Within binary-encounter-Bethe (BEB) theory on Hartree-Fock orbitals with an ωB97M-V threshold, gaseous MoEtCl3 (name: trichloro(ethyl)molybdenum) (remark: not checked against measurements; Hartree-Fock's electronic state may differ from DFT's) is found to have a total electron impact ionisation cross-section at 10 eV of 0.226 Å², a total electron impact ionisation cross-section at 12 eV of 0.549 Å², a total electron impact ionisation cross-section at 15 eV of 2.09 Å², a total electron impact ionisation cross-section at 20 eV of 6.55 Å², a total electron impact ionisation cross-section at 30 eV of 12.6 Å² and a total electron impact ionisation cross-section at 50 eV of 17.6 Å².
gaseous Hf(OMe)4(NHMe2) (name: (dimethylamine)tetramethoxohafnium) was studied in binary-encounter-Bethe (BEB) theory on Hartree-Fock orbitals with an ωB97M-V threshold (remark: not checked against measurements; Hartree-Fock's electronic state may differ from DFT's), where its total electron impact ionisation cross-section at 10 eV equals 0.245 Å², its total electron impact ionisation cross-section at 12 eV equals 1.05 Å², its total electron impact ionisation cross-section at 15 eV equals 3.35 Å², its total electron impact ionisation cross-section at 20 eV equals 9.11 Å², its total electron impact ionisation cross-section at 30 eV equals 18.5 Å² and its total electron impact ionisation cross-section at 50 eV equals 27.1 Å².
Within binary-encounter-Bethe (BEB) theory on Hartree-Fock orbitals with an ωB97M-V threshold, gaseous Zr(OtBu)4 (name: tetrakis(tert-butoxo)zirconium) (remark: not checked against measurements; Hartree-Fock's electronic state may differ from DFT's) is found to have a total electron impact ionisation cross-section at 10 eV of 0.245 Å², a total electron impact ionisation cross-section at 12 eV of 1.06 Å², a total electron impact ionisation cross-section at 15 eV of 4.39 Å², a total electron impact ionisation cross-section at 20 eV of 15.2 Å², a total electron impact ionisation cross-section at 30 eV of 32.2 Å² and a total electron impact ionisation cross-section at 50 eV of 47.3 Å².
gaseous CF3CH2I (name: 1,1,1-trifluoro-2-iodoethane) was studied in binary-encounter-Bethe (BEB) theory on Hartree-Fock orbitals with an ωB97M-V threshold (remark: not checked against measurements), where its total electron impact ionisation cross-section at 10 eV equals 0.0618 Å², its total electron impact ionisation cross-section at 12 eV equals 0.890 Å², its total electron impact ionisation cross-section at 15 eV equals 2.08 Å², its total electron impact ionisation cross-section at 20 eV equals 3.96 Å², its total electron impact ionisation cross-section at 30 eV equals 7.19 Å² and its total electron impact ionisation cross-section at 50 eV equals 10.2 Å².
gaseous SiMe3(iPr) (name: isopropyltrimethylsilane) was studied in binary-encounter-Bethe (BEB) theory on Hartree-Fock orbitals with an ωB97M-V threshold (remark: not checked against measurements), where its total electron impact ionisation cross-section at 10 eV equals 0.0699 Å², its total electron impact ionisation cross-section at 12 eV equals 0.477 Å², its total electron impact ionisation cross-section at 15 eV equals 1.98 Å², its total electron impact ionisation cross-section at 20 eV equals 6.70 Å², its total electron impact ionisation cross-section at 30 eV equals 13.5 Å² and its total electron impact ionisation cross-section at 50 eV equals 19.0 Å².
Within binary-encounter-Bethe (BEB) theory on Hartree-Fock orbitals with an ωB97M-V threshold, gaseous B(OiPr) (name: isopropoxoboron) (remark: not checked against measurements) is found to have a total electron impact ionisation cross-section at 10 eV of 0.191 Å², a total electron impact ionisation cross-section at 12 eV of 0.585 Å², a total electron impact ionisation cross-section at 15 eV of 1.26 Å², a total electron impact ionisation cross-section at 20 eV of 3.31 Å², a total electron impact ionisation cross-section at 30 eV of 6.73 Å² and a total electron impact ionisation cross-section at 50 eV of 9.78 Å².
gaseous ZrCl4(PMe3) (name: tetrachloro(trimethylphosphine)zirconium) was studied in binary-encounter-Bethe (BEB) theory on Hartree-Fock orbitals with an ωB97M-V threshold (remark: not checked against measurements; Hartree-Fock's electronic state may differ from DFT's), where its total electron impact ionisation cross-section at 10 eV equals 0.0947 Å², its total electron impact ionisation cross-section at 12 eV equals 0.468 Å², its total electron impact ionisation cross-section at 15 eV equals 2.95 Å², its total electron impact ionisation cross-section at 20 eV equals 9.46 Å², its total electron impact ionisation cross-section at 30 eV equals 18.4 Å² and its total electron impact ionisation cross-section at 50 eV equals 25.7 Å².
gaseous S2Cl2 (name: disulfur dichloride) was studied in binary-encounter-Bethe (BEB) theory on Hartree-Fock orbitals with an ωB97M-V threshold (remark: not checked against measurements), where its total electron impact ionisation cross-section at 10 eV equals 0.00580 Å², its total electron impact ionisation cross-section at 12 eV equals 0.484 Å², its total electron impact ionisation cross-section at 15 eV equals 1.85 Å², its total electron impact ionisation cross-section at 20 eV equals 4.89 Å², its total electron impact ionisation cross-section at 30 eV equals 8.95 Å² and its total electron impact ionisation cross-section at 50 eV equals 12.1 Å².
Within binary-encounter-Bethe (BEB) theory on Hartree-Fock orbitals with an ωB97M-V threshold, gaseous Ni(NH2)2 (name: diamidonickel) (remark: not checked against measurements; its ionization threshold is unsure; Hartree-Fock's electronic state may differ from DFT's) is found to have a total electron impact ionisation cross-section at 10 eV of 0.128 Å², a total electron impact ionisation cross-section at 12 eV of 0.603 Å², a total electron impact ionisation cross-section at 15 eV of 1.44 Å², a total electron impact ionisation cross-section at 20 eV of 3.01 Å², a total electron impact ionisation cross-section at 30 eV of 5.33 Å² and a total electron impact ionisation cross-section at 50 eV of 7.48 Å².
gaseous Nb(SH)5 (name: pentakis(sulfanyl)niobium) was studied in binary-encounter-Bethe (BEB) theory on Hartree-Fock orbitals with an ωB97M-V threshold (remark: not checked against measurements; Hartree-Fock's electronic state may differ from DFT's), where its total electron impact ionisation cross-section at 10 eV equals 0.200 Å², its total electron impact ionisation cross-section at 12 eV equals 1.36 Å², its total electron impact ionisation cross-section at 15 eV equals 4.75 Å², its total electron impact ionisation cross-section at 20 eV equals 10.7 Å², its total electron impact ionisation cross-section at 30 eV equals 17.9 Å² and its total electron impact ionisation cross-section at 50 eV equals 22.8 Å².
Within binary-encounter-Bethe (BEB) theory on Hartree-Fock orbitals with an ωB97M-V threshold, gaseous SiH3(NMe2) (name: (dimethylamino)silane) (remark: not checked against measurements) is found to have a total electron impact ionisation cross-section at 10 eV of 0.247 Å², a total electron impact ionisation cross-section at 12 eV of 0.584 Å², a total electron impact ionisation cross-section at 15 eV of 1.58 Å², a total electron impact ionisation cross-section at 20 eV of 4.19 Å², a total electron impact ionisation cross-section at 30 eV of 8.19 Å² and a total electron impact ionisation cross-section at 50 eV of 11.3 Å².
gaseous Au(OH) (name: hydroxogold) was studied in binary-encounter-Bethe (BEB) theory on Hartree-Fock orbitals with an ωB97M-V threshold (remark: not checked against measurements; Hartree-Fock's electronic state may differ from DFT's), where its total electron impact ionisation cross-section at 10 eV equals 0.0196 Å², its total electron impact ionisation cross-section at 12 eV equals 0.289 Å², its total electron impact ionisation cross-section at 15 eV equals 1.12 Å², its total electron impact ionisation cross-section at 20 eV equals 2.87 Å², its total electron impact ionisation cross-section at 30 eV equals 5.27 Å² and its total electron impact ionisation cross-section at 50 eV equals 7.31 Å².
gaseous SeMe(vinyl) (name: methyl(vinyl)selenium) was studied in binary-encounter-Bethe (BEB) theory on Hartree-Fock orbitals with an ωB97M-V threshold (remark: not checked against measurements), where its total electron impact ionisation cross-section at 10 eV equals 0.527 Å², its total electron impact ionisation cross-section at 12 eV equals 1.14 Å², its total electron impact ionisation cross-section at 15 eV equals 2.60 Å², its total electron impact ionisation cross-section at 20 eV equals 5.17 Å², its total electron impact ionisation cross-section at 30 eV equals 8.81 Å² and its total electron impact ionisation cross-section at 50 eV equals 11.6 Å².
gaseous HfCl3(acac) (name: (acetylacetonato)trichlorohafnium) was studied in binary-encounter-Bethe (BEB) theory on Hartree-Fock orbitals with an ωB97M-V threshold (remark: not checked against measurements; Hartree-Fock's electronic state may differ from DFT's), where its total electron impact ionisation cross-section at 10 eV equals 0.0302 Å², its total electron impact ionisation cross-section at 12 eV equals 0.369 Å², its total electron impact ionisation cross-section at 15 eV equals 2.67 Å², its total electron impact ionisation cross-section at 20 eV equals 8.05 Å², its total electron impact ionisation cross-section at 30 eV equals 16.2 Å² and its total electron impact ionisation cross-section at 50 eV equals 23.4 Å².
Within binary-encounter-Bethe (BEB) theory on Hartree-Fock orbitals with an ωB97M-V threshold, gaseous RhI(CO)2 (name: dicarbonyliodorhodium) (remark: not checked against measurements; Hartree-Fock's electronic state may differ from DFT's) is found to have a total electron impact ionisation cross-section at 10 eV of 0.461 Å², a total electron impact ionisation cross-section at 12 eV of 1.60 Å², a total electron impact ionisation cross-section at 15 eV of 3.58 Å², a total electron impact ionisation cross-section at 20 eV of 6.38 Å², a total electron impact ionisation cross-section at 30 eV of 10.7 Å² and a total electron impact ionisation cross-section at 50 eV of 14.1 Å².
gaseous SeCl (name: selenium monochloride) was studied in binary-encounter-Bethe (BEB) theory on Hartree-Fock orbitals with an ωB97M-V threshold (remark: not checked against measurements), where its total electron impact ionisation cross-section at 10 eV equals 0.0685 Å², its total electron impact ionisation cross-section at 12 eV equals 0.505 Å², its total electron impact ionisation cross-section at 15 eV equals 1.41 Å², its total electron impact ionisation cross-section at 20 eV equals 3.26 Å², its total electron impact ionisation cross-section at 30 eV equals 5.46 Å² and its total electron impact ionisation cross-section at 50 eV equals 7.02 Å².
Within binary-encounter-Bethe (BEB) theory on Hartree-Fock orbitals with an ωB97M-V threshold, gaseous Rh(O)H (name: hydridooxorhodium) (remark: not checked against measurements; Hartree-Fock's electronic state may differ from DFT's) is found to have a total electron impact ionisation cross-section at 10 eV of 0.0866 Å², a total electron impact ionisation cross-section at 12 eV of 0.348 Å², a total electron impact ionisation cross-section at 15 eV of 1.09 Å², a total electron impact ionisation cross-section at 20 eV of 2.55 Å², a total electron impact ionisation cross-section at 30 eV of 4.60 Å² and a total electron impact ionisation cross-section at 50 eV of 6.34 Å².
gaseous NiCl2(PH3) (name: dichloro(phosphine)nickel) was studied in binary-encounter-Bethe (BEB) theory on Hartree-Fock orbitals with an ωB97M-V threshold (remark: not checked against measurements; its ionization threshold is unsure; Hartree-Fock's electronic state may differ from DFT's), where its total electron impact ionisation cross-section at 10 eV equals 0.0106 Å², its total electron impact ionisation cross-section at 12 eV equals 0.265 Å², its total electron impact ionisation cross-section at 15 eV equals 1.92 Å², its total electron impact ionisation cross-section at 20 eV equals 5.01 Å², its total electron impact ionisation cross-section at 30 eV equals 9.23 Å² and its total electron impact ionisation cross-section at 50 eV equals 12.7 Å².
Within binary-encounter-Bethe (BEB) theory on Hartree-Fock orbitals with an ωB97M-V threshold, gaseous SnH2(OMe)2 (name: dihydridodimethoxotin) (remark: not checked against measurements) is found to have a total electron impact ionisation cross-section at 10 eV of 0.00646 Å², a total electron impact ionisation cross-section at 12 eV of 0.406 Å², a total electron impact ionisation cross-section at 15 eV of 1.54 Å², a total electron impact ionisation cross-section at 20 eV of 4.20 Å², a total electron impact ionisation cross-section at 30 eV of 8.46 Å² and a total electron impact ionisation cross-section at 50 eV of 12.1 Å².
gaseous GaH2(NMe2) (name: (dimethylamido)dihydridogallium) was studied in binary-encounter-Bethe (BEB) theory on Hartree-Fock orbitals with an ωB97M-V threshold (remark: not checked against measurements), where its total electron impact ionisation cross-section at 10 eV equals 0.305 Å², its total electron impact ionisation cross-section at 12 eV equals 0.701 Å², its total electron impact ionisation cross-section at 15 eV equals 1.77 Å², its total electron impact ionisation cross-section at 20 eV equals 4.27 Å², its total electron impact ionisation cross-section at 30 eV equals 7.88 Å² and its total electron impact ionisation cross-section at 50 eV equals 10.9 Å².
Within binary-encounter-Bethe (BEB) theory on Hartree-Fock orbitals with an ωB97M-V threshold, gaseous AuCl(PH3) (name: chloro(phosphine)gold) (remark: not checked against measurements; Hartree-Fock's electronic state may differ from DFT's) is found to have a total electron impact ionisation cross-section at 10 eV of 0.123 Å², a total electron impact ionisation cross-section at 12 eV of 0.899 Å², a total electron impact ionisation cross-section at 15 eV of 2.57 Å², a total electron impact ionisation cross-section at 20 eV of 5.64 Å², a total electron impact ionisation cross-section at 30 eV of 9.81 Å² and a total electron impact ionisation cross-section at 50 eV of 13.0 Å².
gaseous i-Si4H10 (name: isotetrasilane) was studied in binary-encounter-Bethe (BEB) theory on Hartree-Fock orbitals with an ωB97M-V threshold (remark: not checked against measurements), where its total electron impact ionisation cross-section at 10 eV equals 0.0644 Å², its total electron impact ionisation cross-section at 12 eV equals 0.906 Å², its total electron impact ionisation cross-section at 15 eV equals 3.27 Å², its total electron impact ionisation cross-section at 20 eV equals 7.74 Å², its total electron impact ionisation cross-section at 30 eV equals 13.6 Å² and its total electron impact ionisation cross-section at 50 eV equals 17.0 Å².
gaseous Et2O (name: diethyl ether) was studied in binary-encounter-Bethe (BEB) theory on Hartree-Fock orbitals with an ωB97M-V threshold (remark: not checked against measurements), where its total electron impact ionisation cross-section at 10 eV equals 0.0349 Å², its total electron impact ionisation cross-section at 12 eV equals 0.254 Å², its total electron impact ionisation cross-section at 15 eV equals 1.01 Å², its total electron impact ionisation cross-section at 20 eV equals 3.50 Å², its total electron impact ionisation cross-section at 30 eV equals 7.60 Å² and its total electron impact ionisation cross-section at 50 eV equals 11.3 Å².
gaseous Nb(OEt)5 (name: pentaethoxoniobium) was studied in binary-encounter-Bethe (BEB) theory on Hartree-Fock orbitals with an ωB97M-V threshold (remark: not checked against measurements; Hartree-Fock's electronic state may differ from DFT's), where its total electron impact ionisation cross-section at 10 eV equals 0.164 Å², its total electron impact ionisation cross-section at 12 eV equals 0.864 Å², its total electron impact ionisation cross-section at 15 eV equals 3.41 Å², its total electron impact ionisation cross-section at 20 eV equals 10.9 Å², its total electron impact ionisation cross-section at 30 eV equals 23.2 Å² and its total electron impact ionisation cross-section at 50 eV equals 34.5 Å².
Within binary-encounter-Bethe (BEB) theory on Hartree-Fock orbitals with an ωB97M-V threshold, gaseous GaMe3(PH3) (name: trimethyl(phosphine)gallium) (remark: not checked against measurements) is found to have a total electron impact ionisation cross-section at 10 eV of 0.316 Å², a total electron impact ionisation cross-section at 12 eV of 1.10 Å², a total electron impact ionisation cross-section at 15 eV of 2.68 Å², a total electron impact ionisation cross-section at 20 eV of 6.85 Å², a total electron impact ionisation cross-section at 30 eV of 12.3 Å² and a total electron impact ionisation cross-section at 50 eV of 16.6 Å².
gaseous InMe2(dmp) (name: (3-dimethylaminopropyl)dimethylindium (DADI)) was studied in binary-encounter-Bethe (BEB) theory on Hartree-Fock orbitals with an ωB97M-V threshold (remark: not checked against measurements), where its total electron impact ionisation cross-section at 10 eV equals 0.561 Å², its total electron impact ionisation cross-section at 12 eV equals 1.44 Å², its total electron impact ionisation cross-section at 15 eV equals 3.55 Å², its total electron impact ionisation cross-section at 20 eV equals 8.88 Å², its total electron impact ionisation cross-section at 30 eV equals 16.8 Å² and its total electron impact ionisation cross-section at 50 eV equals 23.8 Å².
gaseous HfH(NMe2)3 (name: tris(dimethylamido)hydridohafnium) was studied in binary-encounter-Bethe (BEB) theory on Hartree-Fock orbitals with an ωB97M-V threshold (remark: not checked against measurements; Hartree-Fock's electronic state may differ from DFT's), where its total electron impact ionisation cross-section at 10 eV equals 0.525 Å², its total electron impact ionisation cross-section at 12 eV equals 1.68 Å², its total electron impact ionisation cross-section at 15 eV equals 4.10 Å², its total electron impact ionisation cross-section at 20 eV equals 9.84 Å², its total electron impact ionisation cross-section at 30 eV equals 18.6 Å² and its total electron impact ionisation cross-section at 50 eV equals 25.9 Å².
Within binary-encounter-Bethe (BEB) theory on Hartree-Fock orbitals with an ωB97M-V threshold, gaseous GaMe2(CH2Ph) (name: (benzyl)dimethylgallium) (remark: not checked against measurements) is found to have a total electron impact ionisation cross-section at 10 eV of 0.610 Å², a total electron impact ionisation cross-section at 12 eV of 1.70 Å², a total electron impact ionisation cross-section at 15 eV of 3.81 Å², a total electron impact ionisation cross-section at 20 eV of 9.00 Å², a total electron impact ionisation cross-section at 30 eV of 16.5 Å² and a total electron impact ionisation cross-section at 50 eV of 22.7 Å².
Within binary-encounter-Bethe (BEB) theory on Hartree-Fock orbitals with an ωB97M-V threshold, gaseous Si(iBu)Cl2 (name: dichloro(isobutyl)silicon) (remark: not checked against measurements) is found to have a total electron impact ionisation cross-section at 10 eV of 0.288 Å², a total electron impact ionisation cross-section at 12 eV of 0.561 Å², a total electron impact ionisation cross-section at 15 eV of 2.14 Å², a total electron impact ionisation cross-section at 20 eV of 6.59 Å², a total electron impact ionisation cross-section at 30 eV of 13.0 Å² and a total electron impact ionisation cross-section at 50 eV of 18.3 Å².
gaseous TeEtCl (name: chloro(ethyl)tellurium) was studied in binary-encounter-Bethe (BEB) theory on Hartree-Fock orbitals with an ωB97M-V threshold (remark: not checked against measurements), where its total electron impact ionisation cross-section at 10 eV equals 0.558 Å², its total electron impact ionisation cross-section at 12 eV equals 1.30 Å², its total electron impact ionisation cross-section at 15 eV equals 2.96 Å², its total electron impact ionisation cross-section at 20 eV equals 6.15 Å², its total electron impact ionisation cross-section at 30 eV equals 10.3 Å² and its total electron impact ionisation cross-section at 50 eV equals 13.4 Å².
gaseous SiF(SH) (name: fluoro(sulfanyl)silicon) was studied in binary-encounter-Bethe (BEB) theory on Hartree-Fock orbitals with an ωB97M-V threshold (remark: not checked against measurements), where its total electron impact ionisation cross-section at 10 eV equals 0.0619 Å², its total electron impact ionisation cross-section at 12 eV equals 0.592 Å², its total electron impact ionisation cross-section at 15 eV equals 1.57 Å², its total electron impact ionisation cross-section at 20 eV equals 3.31 Å², its total electron impact ionisation cross-section at 30 eV equals 5.69 Å² and its total electron impact ionisation cross-section at 50 eV equals 7.45 Å².
Within binary-encounter-Bethe (BEB) theory on Hartree-Fock orbitals with an ωB97M-V threshold, gaseous ZnEtI (name: ethyliodozinc) (remark: not checked against measurements) is found to have a total electron impact ionisation cross-section at 10 eV of 0.253 Å², a total electron impact ionisation cross-section at 12 eV of 1.44 Å², a total electron impact ionisation cross-section at 15 eV of 3.50 Å², a total electron impact ionisation cross-section at 20 eV of 6.69 Å², a total electron impact ionisation cross-section at 30 eV of 10.6 Å² and a total electron impact ionisation cross-section at 50 eV of 13.3 Å².